Simulation summary

Crystal  Space group  Case  Functional  Remark  Result  observed
NaBiSSe  R3m  -  DFT-LDA  -  mean electron mass 0.18 m_e  -
stannite Cu2CdSiTe4  -  +0.5% isotropic strain within the (001) plane  hybrid DFT (HSE06)  -  lattice constant a 6.195 Å; lattice constant c 11.83 Å; density 5.691 g/cm³; mean distance to the nearest neighbour 2.594 Å; shortest distance from Si to its first shell of neighbours 2.540 Å; longest distance from Si to its first shell of neighbours 2.540 Å  unstrained Cu2CdSiTe4 (tetragonal, I-42m): a = 6.073 Å, density 5.8811 g/cm³ (calculated from X-ray cell)
MnAu5  Cmmm  -  DFT (PBEsol)  without LO-TO splitting  top optical phonon 174 cm-1  -
Ta6Cd3Ag  Amm2  -  DFT (r2SCAN)  -  volume 18.7 Å³/atom  -
Hf3TaO  Pm-3m  +4.5% uniaxial strain along [110]  DFT (r2SCAN)  -  lowest optical phonon at the zone centre (negative if imaginary) 94.04 cm⁻¹  -
Mg2TiGeO6  C2/m  -  DFT (PBEsol)  without LO-TO splitting  top optical phonon 709 cm-1  -
IrPt2Al2  P-3m1  at 5 GPa  r2SCAN+rVV10  -  volume 14.7 Å³/atom  -
Zr2Ni2Sn  Cmmm  -0.75% isotropic strain within the (010) plane  DFT (r2SCAN)  -  density of states within about 0.2 eV of the Fermi level 0.563 states/eV per atom; energy relative to the unstrained cell 1.484 meV/atom; mean in-plane stress, positive in tension -1.822 GPa  -
YZn2Ge  P4/mmm  +0.8% biaxial strain in the (001) plane  DFT (r2SCAN)  -  volume 18.8 Å³/atom  -
WPtCu  P-6m2  -  SCAN+rVV10  -  energy of formation -0.14 eV/atom  -
SrLa2TiO6  C2/m  -  MACE-MPA-0+D3(BJ) (machine-learned potential)  -  volume 14.5 Å³/atom  -
Cs2CaI2Cl2  I4/mmm  -  r2SCAN+D3(BJ)  -  mean electronic relative permittivity 2.618; long-wavelength refractive index (mean over directions) 1.618; birefringence (extraordinary less ordinary index) -0.053  -